1. W2AlGaS8 [Cm], +6.75% shear strain between [010] and [100]: r²SCAN mean distance to the nearest neighbour 2.310 Å, shortest distance from Ga to its first shell of neighbours 2.311 Å, longest distance from Ga to its first shell of neighbours 2.558 Å
2. KMg₄Sb₃ [R3̄m, #166], +2% (0001) biaxial strain: PBEsol (remark: without LO-TO splitting) highest zone-center phonon 300 cm-1
3. OSbSe [I4/mmm, #139]: HSE06 formation energy -0.57 eV/atom
4. CoCuNi₂ [P4/mmm, #123]: PBEsol density of states within about 0.4 eV of the Fermi level 1.350 states/eV per atom, spin polarisation near the Fermi level -68.84 %, highest zone-centre vibration of the computed cell 299.1 cm⁻¹, largest spin moment on one atom 1.681 μB